Calculated properties

PET-OMat-S (machine-learned potential) run on cubic GeS in Fm-3m, No. 225 (remark: doubtful: it includes the strain energy of another functional's geometry) finished: total energy with respect to the Pnma structure = 49.66 meV/atom
BLYP run on NaSbO₃ in Cmcm, No. 63 (remark: doubtful: it includes the strain energy of another functional's geometry) finished: total energy with respect to the Pnma structure = 10.75 meV/atom
PBE+U run on TiO₂(B) (remark: doubtful: it includes the strain energy of another functional's geometry) finished: total energy with respect to the Pnma structure = -29.68 meV/atom